DFT results

trigonal Cd$_3$S$_4$Se$_4$Zn$_5$ [P3m1] (at 6 GPa) was studied in HSE, where its computed bandgap equals 1.92 eV. TaFe6Ga [P4/mmm] (+3% uniaxial strain along [001], other dimensions held) was studied in GGA-PBEsol, where its density of states within about 0.2 eV of the Fermi energy equals 0.657 states/eV per atom, its near-E$_F$ spin polarization equals -52.38 %, its maximum spin magnetic moment on a single atom equals 2.157 Bohr magnetons and its uniaxial stress (+ tensile, − compressive) equals 7.704 GPa. Within GGA-PBEsol, hexagonal Br$_3$RbZr [P6$_3$/mmc] is found to have a computed bandgap of 0.00 eV. Within GGA-PBEsol, orthorhombic Cu$_3$GaZr$_2$ [Fmmm] is found to have an enthalpy of formation of -0.30 eV atom⁻¹. cubic CoIr$_3$ [Pm$\bar{3}$m] was studied in r2SCAN+SOC, where its computed bandgap equals 0.00 eV. Within rVV10, monoclinic PtSeTa$_2$Te$_5$ [Cm] is found to have a density of states within about 0.2 eV of the Fermi energy of 0.235 states/eV per atom. Within r²SCAN, orthorhombic Cd$_2$Pb$_2$S$_3$Se [Pmm2] is found to have a photon energy at which the absorption coefficient reaches 10 μm⁻¹ of 2.420 eV, a reflectance at 589 nm of 26.29 %, a real part of the complex refractive index at 589 nm of 3.093, an extinction coefficient at 589 nm of 0.180, a real part of the complex refractive index at 193 nm of 1.508 and an extinction coefficient at 193 nm of 1.859. Within GGA-PBEsol, PtZnPb2O6 [R3] (R3 order with 40% unlike pairs) (remark: doubtful) is found to have a total energy with respect to the R3 configuration with 68% unlike-atom pairs of -11.10 meV atom⁻¹. Within GGA-PBEsol, tetragonal In$_5$IrYb [P4/mmm] is found to have an enthalpy of formation of -0.38 eV atom⁻¹. orthorhombic CuPd$_7$ [Fmmm] was studied in PET-OMat-S (machine-learned potential), where its enthalpy of formation equals -0.03 eV atom⁻¹. nitronium nitrate (N2O5) [P63/mmc] was studied in GW (G0W0@HSE06), where its computed bandgap equals 6.09 eV. the In-Al-Bi compound InAlBi2 [Amm2, no. 38] was studied in MACE-MPA-0 (machine-learned potential), where its volume equals 36.2 A^3/atom. Within r2SCAN+rVV10, CoAsO4 [Pnc2] is found to have a bulk modulus B$_0$ of 258 GPa. cubic Ca$_8$Co [Fm$\bar{3}$m] (uniaxially strained by +1.5% along [110]) was studied in GGA-PBEsol (remark: doubtful), where its density of states within about 0.2 eV of the Fermi energy equals 0.788 states/eV per atom. BiSb3P4S4 [P1] was studied in r2SCAN+D3(BJ), where its VRH shear modulus G equals 12.95 GPa, its aggregate Young's modulus Y (VRH) equals 31.92 GPa and its Voigt-Reuss-Hill Poisson ratio ν$_{VRH}$ equals 0.233. Sr2Ag4Si3 [I-4m2] was studied in DFT-LDA (remark: doubtful: it includes the strain energy of another functional's geometry), where its enthalpy of formation equals -0.30 eV atom⁻¹. Within r²SCAN, monoclinic BaO$_4$ [C2/c] is found to have a computed bandgap of 0.00 eV. Ca2MgPd4Al3 [P-4m2] was studied in DFT-LDA (remark: doubtful: it includes the strain energy of another functional's geometry), where its enthalpy of formation equals -0.74 eV atom⁻¹. NiAl3 [Pmmm] (-0.8% biaxial strain in the (001) plane) was studied in r²SCAN, where its first-shell Ni bond distance (max.) equals 2.763 angstrom and its relative change in the (001) interplanar spacing equals 1.496 %. Within HSE, Na5CoSeO2 [P4/mmm, tetragonal] is found to have a computed bandgap of 2.17 eV. Within GGA-PBEsol, tetragonal CSc$_2$SnZn [P4/mmm] is found to have a calculated density of 5.671 g/cm3, an average nearest-neighbor distance ⟨d$_{NN}$⟩ of 2.327 angstrom, a cell length a of 4.552 angstrom, a lattice parameter c of 4.041 angstrom and an average distance from the Zn site to its 2 nearest neighbors of 2.020 angstrom. CaNaAuGeS4 [C2] (-1.5% biaxial strain in the (010) plane) was studied in r²SCAN, where its computed bandgap equals 2.01 eV. Within HSE, B2PAs [I-42d] (+1.6% uniaxial strain along [001]) is found to have a volume of 12.6 A^3/atom. Within GGA-PBEsol, orthorhombic FeMnSe$_3$ [Cmc2$_1$] is found to have a total magnetic moment per atom of 0.43 μB per atom. Within r²SCAN, monoclinic AuNiPd$_4$Sn$_4$ [Pm] (remark: doubtful) is found to have a density of states within about 0.2 eV of the Fermi energy of 0.420 states/eV per atom. Within PET-OMat-S (machine-learned potential), tetragonal Al$_3$Co$_4$Ru [P4mm] (remark: without LO-TO splitting) is found to have a highest optical phonon frequency at Γ of 401 1/cm. monoclinic AlGa$_3$N$_2$P$_2$ [Pm] was studied in PET-OMat-S (machine-learned potential), where its volume equals 15.7 A^3/atom. Within r²SCAN, rhombohedral BaClPPb [R3m] is found to have a volume of 32.8 A^3/atom. Ta2W3 [R-3m] (-4.5% uniaxial strain along [0001]) was studied in r²SCAN, where its computed bandgap equals 0.00 eV. Within SCAN+rVV10, hexagonal MnTiZr$_6$ [P$\bar{6}$m2] (remark: doubtful: it includes the strain energy of another functional's geometry) is found to have an enthalpy of formation of 0.02 eV atom⁻¹. orthorhombic AgSe$_3$SrY [Cmcm] ((100)-plane biaxial strain: +0.5%) was studied in HSE, where its computed min. direct gap equals 2.443 eV. orthorhombic HfMo$_5$ [Cmmm] was studied in GGA-PBEsol, where its minimum optical phonon frequency ω$_{min}$ at the Γ point (imaginary modes negative) equals 154.4 1/cm.